Within r2SCAN+rVV10, Ba5GeBr5 (C2/m) is found to have a ΔHf of -1.9 eV/atom.
Within r2SCAN+rVV10, Bi2GeSe4 (R-3m) is found to have a shortest Ge–Se distance of 2.83 Å and a shortest Bi–Se distance of 2.84 Å.
Within r²SCAN, Sc2Ni6Al (P-3m1) is found to have an atomic volume of 13 Å³/atom.
VNbB4 (Immm) was studied in r²SCAN, where its absolute value of eQV_zz/h at the vanadium nucleus equals 2.37 MHz, its highest ν_NQR(V) equals 0.497 MHz, its electric field gradient Vzz at B equals 0.30 ×10²¹ V/m², its EFG asymmetry parameter η at the B site equals 0.28, its absolute value of eQV_zz/h at the boron nucleus equals 0.290 MHz and its highest ν_NQR(B) equals 0.147 MHz.
Within r²SCAN, Sc2Zr3Co2 (C2/m) (remark: metallic, and in good metals electrons carry most of the heat) is found to have a B/G of 2.11, a longitudinal sound velocity of 5.03 km s⁻¹, a vt of 2.71 km s⁻¹, an average acoustic velocity of 3.02 km s⁻¹, a Debye temperature TD of 333 K and a minimum lattice thermal conductivity κ_min of 0.79 W/m-K.
Sc6GeAs2Se3 (C2/m) was studied in r²SCAN, where its Fermi-level density of states equals 0.32 per eV per atom.
Pt2FeHf (I4/mmm) was studied in r²SCAN, where its electron occupation of the 5d subshell per hafnium atom equals 3.1, its Hf 5d-band center vs. EF (occupied states) equals -3.30 eV, its electron occupation of the 3d subshell per iron atom equals 6.6, its Fe 3d-band center vs. EF (occupied states) equals -2.91 eV, its electron occupation of the 5d subshell per platinum atom equals 8.9 and its Pt 5d-band center vs. EF (occupied states) equals -4.02 eV.
Within r²SCAN, GaPdMg4 (C2/c) is found to have a ΔHf of -0.3 eV/atom.
Within r2SCAN+rVV10, LaBaSe2 (P6_3/mmc) is found to have a CIELAB lightness L* of 38, a CIE 1976 a* coordinate of 4, a CIELAB b* (+ yellow, − blue) of -4 and a C* of 6.
Within r²SCAN, PtPb2CaO6 (Cmmm) is found to have an electric field gradient Vzz at Ca of 3.53 ×10²¹ V/m², an EFG asymmetry parameter η at the Ca site of 0.40, an absolute value of eQV_zz/h at the calcium nucleus of 3.48 MHz, a highest ν_NQR(Ca) of 0.734 MHz, an electric field gradient Vzz at Pb of 23.5 ×10²¹ V/m² and an EFG asymmetry parameter η at the Pb site of 0.52.
W2MoTe4Se2 (P-6m2) was studied in r2SCAN+rVV10, where its calculated energy band gap equals 0.2 eV.
Within r²SCAN, Zn3PtMg (Cmcm) is found to have a R at λ = 450 nm of 63 %, a R at λ = 550 nm of 71 %, a R at λ = 633 nm of 71 % and a R at λ = 650 nm of 72 %.